First-principles data

Q: What does PBE+D3(BJ) give for Sb substituting for Nb in NbMoS4 [P-6m2] (under +3% of biaxial strain in the (0001) plane, 1 in 4)?
A: The substitution energy is 4.23 eV.

Task: estimate the DFT-LDA result for silicon at the gallium position (SiGa) in GaAlN2 [Pmn21, no. 31] (1 out of 8) (remark: doubtful: it includes the strain energy of another functional's geometry).
Answer: substitution energy 0.63 eV

Task: estimate the vdW-DF-C09 result for Bi substituting for Mg (site 1 of 2) in Mg2TiGeO6 [R3] (1 in 8) (remark: doubtful: it includes the strain energy of another functional's geometry).
Answer: substitution energy 6.04 eV

Task: estimate the SevenNet-0 (machine-learned potential) result for B substituting for Si in willemite-II Si3N4 [I-43d] (1 in 12).
Answer: substitution energy 2.13 eV